- CsK3AuCl3 [Pm-3m]: MACE-MPA-0 (machine-learned potential) mixing energy relative to K4AuCl3 and Cs4AuCl3 in the Pm-3m structure 22.92 meV atom⁻¹, polycrystalline Poisson's ratio ν (Hill average) 0.331, isotropic aggregate V_P 2.866 km s⁻¹, transverse acoustic velocity v_T in polycrystalline form 1.440 km s⁻¹, Debye temperature Θ_D from the average sound velocity 144.0 K